indium gallium oxide (amorphous, 1 In per 2 Ga), O atom (bonded to 3 Ga; 3.45 Å from the defect) at an O vacancy (charge 0; the missing O was bonded to 3 Ga; nearest metals Ga at 1.5 Å, In at 2.2 Å, Ga at 2.8 Å, Ga at 2.9 Å and Ga at 3.4 Å)
functional: DFT-r2SCAN
remark: such values missed their lab check; a learned potential made the glass
nuclear quadrupole coupling constant C_Q of ¹⁷O: 5.42 MHz
η<sub>Q</sub>: 0.38

outward diffusion of H at the stepped Rh(211) surface, the most weakly bound atom of an adsorbed layer of 15.5 H atoms/nm² (11 per cell), with the others left on the surface, from its most stable site 2.15 to 4.3 Å deep to that up to 2.15 Å deep, no tunneling
functional: rev-vdW-DF2 + harmonic transition-state theory
remark: not checked against measurements
base-10 logarithm of the rate constant in s⁻¹ at 200 °C: 7.9
base-10 logarithm of the rate constant in s⁻¹ at 300 °C: 8.8
base-10 logarithm of the rate constant in s⁻¹ at 400 °C: 9.4

interstitial H near the interface of HfO2 on GaN(0001), 1.2 Å into the GaN from interface 1, the Ga face, (0001), of GaN against HfO2, bonded to 1 N at charge +1, bonded to 1 Ga + 1 Hf at charge -1
functional: DFT-HSE06
remark: one site in one model; the H stays a proton, with its electrons on the stack's own atoms
net spin polarization N↑ − N↓ in charge state 0: 1 μB
distance from the H atom to its nearest bonded neighbor, N, in the 0 charge state: 1.034 Å
partial charge of the hydrogen atom from intrinsic atomic orbitals, charge state 0: 0.23 e
Hirshfeld spin population of the most spin-polarized atom, Ga, charge state 0: 0.39 μB

CF<sub>4</sub> on chlorinated m-HfO<sub>2</sub>(-111) with 2.3 on-top and 6.9 bridge-bonded Cl per nm², undissociated, 0.76 molecules/nm²
functional: r2SCAN+rVV10
remark: not checked against measurements
E<sub>ads</sub> (negative for stable adsorption): -0.21 eV

gallium zinc oxide (amorphous, 1 Ga per 2 Zn), Ga atom (neighbours O at 1.89, 1.96, 1.98 and 2.08 Å; H at 1.63 Å; nearest metal Ga at 2.96 Å; 1.63 Å from the defect) at an O vacancy with one H 3.9 Å away (charge -1; as H on metal; the missing O was bonded to 1 Ga and 3 Zn; the metals nearest to the vacant site are Zn at 1.5 Å, Zn at 1.6 Å, Zn at 1.8 Å, Zn at 2.0 Å and Zn at 3.3 Å)
functional: DFT-r2SCAN
remark: not checked against measurements; a learned potential made the glass; metals trap two of the electrons, and in HSE06 such forms are almost never as stable as charge +1; without the cell's charged background, about 0.2 eV higher per unit of positive charge; with the core hole its sign may differ
initial-state chemical shift of the Ga 1s binding energy from its mean in the defect-free film: 0.23 eV
Ga 1s binding energy shift in the initial-state approximation, relative to the same atom without the defect: 0.09 eV

the aqueous reaction H2O + Al(OH)2(PH2)(H2O) → PH3 + Al(OH)3(H2O), undissociated molecules at 1 mol/L in pure water, no explicit solvent
functional: LC-ωPBE-D3(BJ)/SMD//B3LYP-D4
remark: checked against only a few measurements
change in Gibbs energy on reaction at 25 °C: -86.0 kJ mol⁻¹

Ni_W–H_ad complex in free-standing monolayer 2H-WS<sub>2</sub>
functional: rev-vdW-DF2
remark: not checked against measurements
formation energy when neutral (from fcc Ni, H2 gas and bcc W): 4.01 eV

indium zinc oxide (amorphous, 1 In per 2 Zn), Zn atom (bonded to 4 O at 1.96 to 2.02 Å), quenched, defect-free, sample ID 3
functional: LAK on r2SCAN geometries
remark: such values missed their lab check; a learned potential made the glass; the sign means little, as η is near 1
⁶⁷Zn NQCC (C_Q): 11.6 MHz

SiO2 on Si(001), Si dangling bond (backed by three Si, a centre of the Pb family) near the interface, 0.9 Å into the Si from interface 1, total charge 0, reaction: Si• + H2 → Si-H + H
functional: LC-ωPBE
remark: one path at one site in one model; the released atom ends up bonded, not free; the same calculation in HSE06 missed its lab check
ΔE‡ (forward): 0.82 eV

amorphous In-Zn oxide (In:Zn = 1:3), H atom (neighbours Zn at 1.62 Å (which has 3 O), Zn at 1.87 Å (4 O), In at 2.32 Å (4 O); nearest O at 2.47 and 2.60 Å) at an O vacancy holding one H (charge -1; as H on metal; the missing O was bonded to 2 In and 1 Zn; nearest metals Zn at 1.9 Å, In at 2.1 Å, In at 2.2 Å, Zn at 2.6 Å and Zn at 2.9 Å)
functional: LAK on r2SCAN geometries
remark: such values missed their lab check, which had only other elements; a learned potential made the glass; it may ionize in a larger cell; metals trap two of the electrons, and in HSE06 such forms are almost never as stable as charge +1
²H NMR quadrupolar coupling parameter C_Q: 0.063 MHz
η<sub>Q</sub>: 0.32

layered hexagonal (held flat) GaN with In on 16.7% of the cation sites, clamped to the wurtzite phase's (0001) plane at +1% biaxial strain, one quasi-random Ga40In8N48 cell
functional: r2SCAN+rVV10
CN_eff(Ga): 3.1
average bond length of Ga: 1.869 Å
CN_eff(In): 3.7
average bond length of In: 2.087 Å
CN_eff(N): 3.0
average bond length of N: 1.886 Å

the gas-phase oxidative addition Mo(C6H6)(CO)2 + HCl → MoH(C6H6)Cl(CO)2
functional: ωB97M-V//ωB97X-D3(BJ)
remark: this method missed its lab check on transition metals' reaction enthalpies; the path may end in a higher isomer of the product
enthalpy of reaction at 298 K: -161.7 kJ mol⁻¹
Gibbs free energy change for the reaction at 100 °C and 1 bar: -108.7 kJ mol⁻¹
Gibbs free energy change for the reaction at 200 °C and 1 bar: -94.3 kJ mol⁻¹
Gibbs free energy change for the reaction at 300 °C and 1 bar: -79.8 kJ mol⁻¹
Gibbs free energy change for the reaction at 400 °C and 1 bar: -65.5 kJ mol⁻¹